DFT results

A neutral osmium-site vacancy (VOs) in CsO6Os2 in I41/amd (vs. pure elements, 36 atoms/cell) was studied in DFT (PBE) (remark: doubtful: it includes the strain energy of another functional's geometry), where its E_form equals 3.5 eV.
A neutral W vacancy in WRuN in P4/nmm (24-atom cell, from the pure elements) was studied in DFT (PBEsol), where its E_form equals -0.5 eV.
Neutral antisite ruthenium on the boron sublattice (RuB) in B2Ru3Th in P6/mmm (vs. pure elements, 36 atoms/cell) was studied in DFT (PBEsol), where its E_form equals 4.2 eV.
Within DFT (r2SCAN), a neutral platinum-site vacancy (VPt) (site 2 of 3) in AlPt3 in P4/mbm (in the platinum-rich limit, using a cell of 32 atoms) (remark: doubtful: it includes the strain energy of another functional's geometry) is found to have an E_form of 1.7 eV.
Neutral antisite gallium on the phosphorus sublattice (GaP) (site 3 of 3) in Ga2NP in P3m1 (vs. pure elements, 36 atoms/cell) was studied in DFT (PBEsol), where its E_form equals 2.1 eV.
A neutral P-on-Te antisite (site 2 of 2) in P4Te3 in R-3m (28-atom cell, Te-rich) was studied in PBE+D3(BJ), where its E_form equals -0.4 eV.
Within DFT (PBEsol), a neutral tantalum self-interstitial (Ta_i) in ilmenite-type LiO3Ta in R-3 (vs. pure elements, 40 atoms/cell) is found to have an E_form of 3.5 eV.
Neutral antisite iron on the aluminum sublattice (FeAl) (14-fold site) in Al8Fe4Y in I4/mmm (vs. pure elements, 26 atoms/cell) was studied in MACE-MPA-0 (machine-learned potential), where its E_form equals 0.8 eV.
A neutral Se interstitial in Pt2Se3Te in P-3m1 (36-atom cell, from the pure elements) was studied in r2SCAN+rVV10 (remark: doubtful: it includes the strain energy of another functional's geometry), where its E_form equals 2.8 eV.
Within DFT (PBE), a neutral Zr-on-Si antisite (site 1 of 3) in ZrSiC2 in P3m1 (36-atom cell, from the pure elements) is found to have an E_form of -0.8 eV.
Within r2SCAN+rVV10, a neutral Ni-on-Co antisite in CoNi2S4 in I41/amd (28-atom cell, from the pure elements) (remark: doubtful: it includes the strain energy of another functional's geometry) is found to have an E_form of -0.2 eV.
Within PET-OMat-S (machine-learned potential), neutral antisite gallium on the gold sublattice (GaAu) in AuGaO2 in P63/mmc (vs. pure elements, 32 atoms/cell) is found to have an E_form of -1.0 eV.
A neutral chromium self-interstitial (Cr_i) in CrGeTe3 in R-3 (vs. pure elements, 30 atoms/cell) was studied in rev-vdW-DF2, where its E_form equals 0.9 eV.
A neutral As vacancy (next to 4 Al) in GaAl2As3 in P3m1 (24-atom cell, from the pure elements) was studied in DFT (PBEsol), where its E_form equals 3.7 eV.
A neutral tellurium-site vacancy (VTe) in a sheet of Pt2STe (vs. pure elements, 36 atoms/cell) was studied in DFT (LDA) (remark: doubtful: a reported test of magnetic order or of stability may not show what is said of it), where its E_form equals 1.3 eV.
A neutral Mo vacancy in WMo2Si6 in C222 (36-atom cell, from the pure elements) was studied in r2SCAN+SOC (remark: doubtful: it includes the strain energy of another functional's geometry), where its E_form equals 3.1 eV.
A neutral scandium-site vacancy (VSc) in InO3Sc in P63/mmc (vs. pure elements, 30 atoms/cell) was studied in DFT (PBEsol) (remark: doubtful), where its E_form equals 13.9 eV.
Within DFT (LDA), neutral antisite gallium on the aluminum sublattice (GaAl) in AlGa2InSb4 in P1 (vs. pure elements, 32 atoms/cell) (remark: doubtful: it includes the strain energy of another functional's geometry) is found to have an E_form of 0.1 eV.
Within MACE-MPA-0+D3(BJ) (machine-learned potential), a neutral oxygen-site vacancy (VO) (site 4 of 4) in Mg5O6Zn in Cmmm (vs. pure elements, 24 atoms/cell) is found to have an E_form of 6.2 eV.
Within DFT (r2SCAN), a neutral Cu interstitial in Ca3PI3 in I4132 (28-atom cell, from the pure elements) is found to have an E_form of 2.3 eV.
Neutral interstitial hydrogen (H_i) in AlInN3Sc in P3m1 (vs. pure elements, 24 atoms/cell) was studied in PET-OMat-S+D3(BJ) (machine-learned potential), where its E_form equals 1.5 eV.
Neutral antisite tantalum on the aluminum sublattice (TaAl) (site 2 of 6) in Al12NbTa2Ti in Pmmm (vs. pure elements, 32 atoms/cell) was studied in PET-OMAD-S (machine-learned potential), where its E_form equals 0.9 eV.
Neutral antisite tin on the silicon sublattice (SnSi) (next to 2 Ge, 1 Si and 1 Sn) in GeSiSn in Pm (vs. pure elements, 24 atoms/cell) was studied in DFT (r2SCAN) (remark: doubtful: it includes the strain energy of another functional's geometry), where its E_form equals -0.1 eV.
Within PET-OMat-S (machine-learned potential), neutral antisite platinum on the gallium sublattice (PtGa) in FeSi-type GaPt (in the gallium-rich limit, using a cell of 32 atoms) is found to have an E_form of 2.5 eV.